Computed values

NiPdSn₈ in C222, orthorhombic was studied in DFT-r2SCAN, where its mean separation ⟨d⟩ between nickel and its 8 closest neighbors equals 2.712 Å.

Within DFT-r2SCAN, Ti₂Ni₃PdSi₂Ge₂ in C2, monoclinic is found to have a mean separation ⟨d⟩ between nickel and its 8 closest neighbors of 2.456 Å and a mean separation ⟨d⟩ between palladium and its 8 closest neighbors of 2.500 Å.